Calculated properties

We ran harmonic transition-state theory on optB88-vdW//rev-vdW-DF2 on Cl transfer from adsorbed SiCl4 to the Si/Ti-terminated C54-TiSi2(131) surface (unit cell with a < b < c) to give SiCl3* and Cl* (remark: the same calculation in rev-vdW-DF2 missed its lab check on barriers) and found that its 200 °C forward rate constant, log10(k/s⁻¹) is 12.3, its 300 °C forward rate constant, log10(k/s⁻¹) is 12.5, its 400 °C forward rate constant, log10(k/s⁻¹) is 12.6, its log10(k_rev/s⁻¹) at 300 °C, per site at unit coverages is -9.9 and its log₁₀ of the surface reaction probability per collision from the gas phase at 300 °C is 0.0.

When the reaction MoO(OH)Br2* → MoOBr2* + OH* on Mo(110) is calculated with harmonic transition-state theory on RPBE//rev-vdW-DF2 (remark: further bonds break past the saddle), the 200 °C forward rate constant, log10(k/s⁻¹) is 4.2, the 300 °C forward rate constant, log10(k/s⁻¹) is 5.8, the 400 °C forward rate constant, log10(k/s⁻¹) is 7.0 and the log10(k_rev/s⁻¹) at 300 °C, per site at unit coverages is 4.5.

When CH3CH(CH3)N(a) → CH3C(CH3)N(a) + H(a) on NiSi(111)-Ni/Si is calculated with harmonic transition-state theory on r2SCAN+rVV10//rev-vdW-DF2 (remark: the same calculation in rev-vdW-DF2 missed its lab check on barriers), the 200 °C forward rate constant, log10(k/s⁻¹) is 9.3, the 300 °C forward rate constant, log10(k/s⁻¹) is 9.9, the 400 °C forward rate constant, log10(k/s⁻¹) is 10.4 and the log10(k_rev/s⁻¹) at 300 °C, per site at unit coverages is 7.9.

We ran harmonic transition-state theory on rev-vdW-DF2 on the reaction Ru(EtCp)2* + H* → Ru(EtCp)* + EtCpH* on Ru(0001) precovered with 10.1 H per nm² (1.59 nm² cell, EtCpH: 1-ethylcyclopentadiene) (remark: this method missed its lab check on clean surfaces' barriers; the search may have missed a lower arrangement of the layer; the path may rise further; only an estimate, as no saddle converged; may be too fast, as any rise to the separated fragments isn't counted) and found that its log10 of the forward rate constant in s⁻¹ at 200 °C, per site at unit coverages is 1.6, its log10 of the forward rate constant in s⁻¹ at 300 °C, per site at unit coverages is 3.6 and its log10 of the forward rate constant in s⁻¹ at 400 °C, per site at unit coverages is 5.0.

When H loss from CH4* to give CH3* and H* on the Si-terminated (210) facet of TiSi (axis convention b < c < a) is calculated with harmonic transition-state theory on rev-vdW-DF2 (remark: this method missed its lab check on barriers), the 200 °C forward rate constant, log10(k/s⁻¹) is 1.5, the 300 °C forward rate constant, log10(k/s⁻¹) is 3.3, the 400 °C forward rate constant, log10(k/s⁻¹) is 4.6, the log10(k_rev/s⁻¹) at 300 °C, per site at unit coverages is 7.7 and the log₁₀ of the surface reaction probability per collision from the gas phase at 300 °C is -8.9.

When breakdown of Al(CH3)ClI already adsorbed on Al-terminated θ-CuAl2(001) into co-products AlClI* and CH3* is calculated with harmonic transition-state theory on r2SCAN+rVV10//rev-vdW-DF2 (remark: the same calculation in rev-vdW-DF2 missed its lab check on barriers), the 200 °C forward rate constant, log10(k/s⁻¹) is 5.9, the 300 °C forward rate constant, log10(k/s⁻¹) is 7.0, the 400 °C forward rate constant, log10(k/s⁻¹) is 7.8, the log10(k_rev/s⁻¹) at 300 °C, per site at unit coverages is 8.3 and the log₁₀ of the surface reaction probability per collision from the gas phase at 300 °C is 0.0.

We ran harmonic transition-state theory on rev-vdW-DF2 on H2* dissociation to 2 H* on Rh(111) pre-covered with 13.9 H atoms/nm² (cell cross-section 1.01 nm^2) (remark: this method missed its lab check on clean surfaces' barriers; the saddle is mainly another motion than the bond's breaking) and found that its 200 °C forward rate constant, log10(k/s⁻¹) is 12.7, its 300 °C forward rate constant, log10(k/s⁻¹) is 12.7, its 400 °C forward rate constant, log10(k/s⁻¹) is 12.7, its log10(k_rev/s⁻¹) at 300 °C, per site at unit coverages is 7.0 and its base-10 logarithm of the reaction probability per incident gas molecule at 300 °C, if not blocked by the layer is -0.3.

When the reaction NiCl* → Ni* + Cl* on Al/Ni-terminated NiAl(110) is calculated with harmonic transition-state theory on RPBE//rev-vdW-DF2, the 200 °C forward rate constant, log10(k/s⁻¹) is 7.4, the 300 °C forward rate constant, log10(k/s⁻¹) is 8.3, the 400 °C forward rate constant, log10(k/s⁻¹) is 9.0 and the log10(k_rev/s⁻¹) at 300 °C, per site at unit coverages is 12.7.